Simulation summary

Fe3PdNi2 (C2/m, #12), +2% biaxial strain in the (001) plane by DFT (PBEsol) -> net magnetic moment 1.60 μB per atom
Li2PbNAs (P4/mmm, #123) by PBE+D3(BJ) -> calculated band gap 0.00 eV